## RhPtAl (Pnma)
r2SCAN meta-GGA results
sizes of spin moments (with spin-orbit coupling, Rh): 0.15 μB
net spin moment (with spin-orbit coupling): 0.19 μB per formula unit

## PuV₄N₄ (I4/m)
r2SCAN meta-GGA results
sizes of spin moments (with spin-orbit coupling, Pu): 4.03 μB

## AmSe (Fm-3m)
r2SCAN+rVV10 results
sizes of spin moments (with spin-orbit coupling, Am): 6.26 μB
net spin moment (with spin-orbit coupling): 6.78 μB per formula unit

## CsCe₂CuTe₄ (Cmcm)
r2SCAN+rVV10 results
sizes of spin moments (with spin-orbit coupling, Ce): 1.04 μB

## LiTl2US4 (P2/m)
r2SCAN meta-GGA results
sizes of spin moments (with spin-orbit coupling, U): 1.08 μB

## TaMnSi (P6̄2m)
r2SCAN meta-GGA results
sizes of spin moments (with spin-orbit coupling, Mn): 2.55 μB

## C₄H₈Cl₄O₂Re (C2/c)
r2SCAN+rVV10 results
sizes of spin moments (with spin-orbit coupling, Re): 0.29 μB

## FrAmTe₂ (R3̄m)
r2SCAN+rVV10 results
sizes of spin moments (with spin-orbit coupling, Am): 6.01 μB
sizes of spin moments (with spin-orbit coupling, Te): 0.14 μB
net spin moment (with spin-orbit coupling): 5.90 μB per formula unit

## K₂NpI₂Cl₄ (I4/mmm)
r2SCAN+U results
sizes of spin moments (with spin-orbit coupling, Np): 2.74 μB

## Rb₂TcI₄Cl₂ (C2/m)
r2SCAN+rVV10 results
sizes of spin moments (with spin-orbit coupling, Tc): 2.07 μB

## EuCrPoO₆ (P3̄1c)
r2SCAN meta-GGA results
sizes of spin moments (with spin-orbit coupling, Eu): 6.08 μB
sizes of spin moments (with spin-orbit coupling, Cr): 2.03 μB

## Mg₂ScUO₆ (R3)
r2SCAN+U results
sizes of spin moments (with spin-orbit coupling, U): 0.84 μB
net spin moment (with spin-orbit coupling): 0.94 μB per formula unit